First-principles data

Within rev-vdW-DF2, CH3C(O)2CHC(CH2)O* on Rh(211) is found to have a Bader charge on the adsorbate (net) of -1.32 e, an adsorption-induced work function change at a coverage of one adsorbate per 1.07 nm² of -0.33 eV and an upper end of the adsorbate's harmonic vibrational spectrum of 3095 cm^-1. Within r2SCAN+rVV10, GaMe3 adsorbed on amorphous Al2O3 with 7.2 F per nm² (coverage 0.90 per nm², intact) (remark: one small patch, and a learned potential made the glass; the surface is metastable, as it has a lower form; at best metastable, as a reacted form is lower in r2SCAN+rVV10; a bond of the surface opens) is found to have a Bader charge on the adsorbate (net, positive for electron loss) of 0.03 e and a change in vacuum level on adsorption of -0.77 eV. Mo(CO)6 on amorphous SiO2 with 4.1 Si-CH3 groups/nm² (coverage 0.69 per nm², intact) was studied in r2SCAN+rVV10 (remark: one small patch, and a learned potential made the glass), where its Bader charge on the adsorbate (net, positive for electron loss) equals -0.02 e and its change in vacuum level on adsorption equals 0.18 eV. CH3C(C)C(CH2)CH2(ads) on RuAl(100) with Al termination was studied in rev-vdW-DF2, where its Bader charge on the adsorbate (net) equals -2.17 e, its adsorption-induced work function change at a coverage of one adsorbate per 1.07 nm² equals -0.21 eV and its upper end of the adsorbate's harmonic vibrational spectrum equals 3072 cm^-1. CH3N(ads) on CoSi2(111) with Si termination was studied in rev-vdW-DF2, where its Bader charge on the adsorbate (net) equals -1.02 e, its adsorption-induced work function change at a coverage of one adsorbate per 1.12 nm² equals -0.43 eV and its upper end of the adsorbate's harmonic vibrational spectrum equals 2975 cm^-1. O2 adsorbed on bare Cu2O(111) (coverage 0.81 per nm², intact) was studied in r2SCAN+rVV10, where its Bader charge on the adsorbate (net, positive for electron loss) equals -0.79 e, its change in vacuum level on adsorption equals 0.34 eV and its absolute value of the Hirshfeld magnetic moment on the adsorbate equals 0.87 Bohr magnetons. CCHCCHC* on Ru(10-11) was studied in rev-vdW-DF2, where its Bader charge on the adsorbate (net) equals -1.41 e, its adsorption-induced work function change at a coverage of one adsorbate per 0.93 nm² equals -0.41 eV and its upper end of the adsorbate's harmonic vibrational spectrum equals 2995 cm^-1. CoCp(CO)2 adsorbed on bare amorphous InGaZnO4 (coverage 0.86 per nm², intact) was studied in r2SCAN+rVV10 (remark: one small patch, and a learned potential made the glass; a bond of the surface opens), where its Bader charge on the adsorbate (net, positive for electron loss) equals 0.33 e and its change in vacuum level on adsorption equals -0.76 eV. Within rev-vdW-DF2, the H2 adsorbate on the Al termination of θ-CuAl2(001) with an existing adlayer of 4.8 N(CH3)2 per nm² (1.46 nm² cell) (remark: the surface itself rearranges; the search may have missed a lower arrangement of the layer) is found to have a Bader charge on the adsorbate (net) of 0.00 e, a Δφ on adsorption of -0.01 eV and an upper end of the adsorbate's harmonic vibrational spectrum of 4278 cm^-1. Within r2SCAN+rVV10, atomic H adsorbed on amorphous Si2N2O with 1.7 NH2, 3.4 OH and 3.4 NH per nm² (coverage 0.85 per nm²) (remark: one small patch, and a learned potential made the glass; the surface is metastable, as it has a lower form) is found to have a Bader charge on the adsorbate (net, positive for electron loss) of -0.06 e, a change in vacuum level on adsorption of 0.11 eV and an absolute value of the Hirshfeld magnetic moment on the adsorbate of 0.75 Bohr magnetons. Al(N(CH3)2)(CH3) adsorbed on Al-terminated Al3Ti(110) was studied in rev-vdW-DF2, where its Bader charge on the adsorbate (net) equals -0.44 e, its adsorption-induced work function change at a coverage of one adsorbate per 1.4 nm² equals -0.36 eV and its upper end of the adsorbate's harmonic vibrational spectrum equals 2992 cm^-1. CH3C(CH2)N adsorbed on N-terminated ε-TaN(10-11) was studied in rev-vdW-DF2, where its Bader charge on the adsorbate (net) equals -1.51 e, its adsorption-induced work function change at a coverage of one adsorbate per 1.12 nm² equals -0.07 eV and its upper end of the adsorbate's harmonic vibrational spectrum equals 3057 cm^-1.